Calculated properties

[TASK on r2SCAN geometries] crystalline Si3Ge (P-4m2) with 3.8×10²⁰ cm⁻³ of Tl impurities at 1.04% Si-site occupancy, ordered alloy, neutral dopants (periodic supercell), site neighbored by 2 Si and 2 Ge, pristine r2SCAN lattice, site symmetry mm2, spin-orbit coupling excluded (remark: not checked against measurements; another form is close in energy, and other methods may prefer it): Bloch spectral weight of the unfolded band at the Fermi level EF = 66 %, Tl character of the band at the Fermi surface = 8.7 %, host band weight on the substitution site before doping (at the Fermi surface) = 0.7 %